| Compound | Symmetry | Functional | PbTe–SnTe mixing energy (Fm-3m endmembers as reference) [meV atom⁻¹] |
|---|---|---|---|
| Sn3PbTe4 | Pm-3m | HSE06 | 5.225 |